{"formula": "InGaZnO4 in the amorphous phase", "case": "Zn atom (bonded to 4 O; 3.33 Å from the defect) at an O vacancy holding one H (charge -1; as H on metal; the missing O was bonded to 2 In, 1 Ga and 1 Zn; nearest metals In at 1.6 Å, In at 2.0 Å, Zn at 2.2 Å, Ga at 3.3 Å and Ga at 3.4 Å)", "xc": "r2SCAN meta-GGA", "remark": "such values missed their lab check; a learned potential made the glass; metals trap two of the electrons, and in HSE06 such forms are almost never as stable as charge +1", "electric quadrupole interaction constant C_Q(⁶⁷Zn) [MHz]": 18.8, "electric-field-gradient (EFG) asymmetry η": 0.20}